Computed values

We ran MACE-MPA-0 (machine-learned potential) on LaLiP₂O₇ in I4̄m2, no. 119 and found that its C44 is 53.60 GPa, its Poisson's ratio (Hill) is 0.252, its polycrystalline longitudinal elastic wave velocity vl is 7.212 km/s, its shear sound speed (polycrystalline) is 4.151 km/s and its Debye temperature derived from elastic moduli is 619.1 K.

When HfSi₇C₈ in P3m1, no. 156 is calculated with HSE06@PBE, the theoretical electronic band gap is 1.83 eV.